YAgTeSe (space group #10); r²SCAN; hole conductivity effective mass (directional harmonic mean) 0.255 m_e; YAgSe2–YAgTe2 mixing energy (P-3m1 endmembers as reference) 11.23 meV/atom
BaMg2AgGe (space group #107), Sn on the Ge site (Sn_Ge), 1 in 5; HSE (remark: doubtful: it includes the strain energy of another functional's geometry); substitutional energy 0.00 eV
RbNaSe (space group P4/nmm), (100) surface, 7.2 Å film; GGA-PBEsol; VBM depth below vacuum 3.78 eV
PbCdOCl2 (space group P21/c), (010) surface, 12.1 Å film; HSEsol; theoretical energy band gap 4.48 eV
PdAuSnBi (space group #156), (11-20)-oriented surface, 6.4 Å film; BLYP; E_vac − EF 3.92 eV
In5AlAs6 (space group R3), neutral Al-on-In antisite (site 1 of 3), 24-atom cell, from the pure elements; DFT-LDA (remark: doubtful: it includes the strain energy of another functional's geometry); formation enthalpy -0.41 eV
ordered AlP0.6As0.4, (010)-oriented slab, about 8 Å thick ({110} on the underlying cubic axes), with N for the outermost As; r²SCAN; EA 3.69 eV
Na2UI6 (space group #148), nanosheet, 1 layer; rVV10; max. atomic spin moment ms 2.054 μB
MgLaIrSi2 (space group #119), (100)-oriented surface, 8.2 Å film; r²SCAN; E_vac − EF 3.59 eV
CsRbH2Cl4 (space group I422), (100) surface, 10.7 Å film; HSE; surface energy 0.08 J/m²
ZrPtSe2Te2 (space group #164), neutral Se antisite on the Te site (Se_Te), 24-atom cell, from the pure elements; r²SCAN (remark: doubtful: it includes the strain energy of another functional's geometry); formation enthalpy -0.10 eV
LaCu4Ga6 (space group #187), neutral Cu vacancy (V_Cu) (9-fold site), 33-atom cell, from the pure elements; HSE (remark: doubtful: it includes the strain energy of another functional's geometry); formation enthalpy 0.28 eV
CaCo2BP (space group #107), Mn on the Co site (Mn_Co), 1 in 10; r²SCAN; substitutional energy 0.56 eV
Y2Pt9Ag (space group #123), neutral Y vacancy (V_Y), 24-atom cell; HISS; average DOS within approximately ±0.4 eV of the Fermi level 0.638 states/eV per atom
Fe5Co3B8 (space group #6), neutral Co vacancy (V_Co) (site 2 of 3), 32-atom cell, from the pure elements; GGA-PBEsol; formation enthalpy 1.84 eV
LaTlSSe (space group #160), (11-20)-oriented surface, 4.3 Å film; r2SCAN+SOC (remark: doubtful: it includes the strain energy of another functional's geometry); surface energy 0.48 J/m²